DFT results

We ran GFN1-xTB (tight binding) on Co₃Ni₂Si₁₀ [C2/m, monoclinic] (-2% [100] uniaxial strain) and found that its strain energy per atom is 2.300 meV atom⁻¹ and its σ_uniaxial (tensile > 0) is -2.687 GPa.

When Sn₃STe₂ [P-3m1, trigonal] is calculated with WC, the heat of formation is -0.4 eV/atom.

We ran PET-OMat-S (machine-learned potential) on Fe2CoPd2Ni [Amm2] and found that its heat of formation is 0.0 eV/atom.

We ran DFT-PBEsol on AlBiO4 [I-4] and found that its average volume per atom is 20 Å³/atom.

We ran DFT-r2SCAN on ScIn2BN4 [P3m1] and found that its calculated density is 5.396 g/cm^3, its mean nearest-neighbour (NN) spacing is 1.919 angstrom, its lattice parameter a is 3.400 angstrom, its lattice parameter c is 10.49 angstrom and its mean In-site bond distance (CN = 4) is 2.134 angstrom.

When Co₃Au₃InSn [Pmm2, orthorhombic] is calculated with DFT-PBEsol, the heat of formation is 0.3 eV/atom.

We ran MACE-MPA-0 (machine-learned potential) on MgZn₆O₇ [Imm2, orthorhombic] and found that its frequency of the lowest Γ-point optical mode (negative values denote imaginary frequencies) is 56.96 cm-1.

We ran DFT (LDA) on KScTi₂O₆ [Amm2, orthorhombic] and found that its average volume per atom is 11 Å³/atom.

When K₂ReCl₃Br₃ [R3m, rhombohedral] ([0001]–[1-100] shear strain: +3%) is calculated with HSE06@PBE, the maximum spin magnetic moment on a single atom is 2.204 Bohr magnetons.

We ran DFT (LDA) on Mg6SeTe5 [Cmmm] (+2.4% biaxial strain in the (001) plane, other dimensions held) and found that its strain energy per atom is 10.54 meV atom⁻¹ and its direction-averaged in-plane stress σip (positive for tension) is 2.637 GPa.

When Ga₅As₄Sb [Cm, monoclinic] (+1.5% [010] uniaxial strain) is calculated with GFN1-xTB (tight binding), the average volume per atom is 25 Å³/atom.

When Si₄GeSn₃ [Cm, monoclinic] (-2% [100] uniaxial strain) is calculated with DFT-PBEsol, the density of electronic states g(E) within roughly 0.2 eV on either side of the Fermi level is 0.044 states/eV per atom, the strain energy per atom is 3.479 meV atom⁻¹ and the σ_uniaxial (tensile > 0) is -2.136 GPa.